DFT results

DFT (PBEsol) predicts that As2 Os3 (space group P-3m1) (+3% shear strain between [0001] and [11-20]) has a lowest zone-center optical phonon frequency (negative if imaginary) of 87.58 cm-1.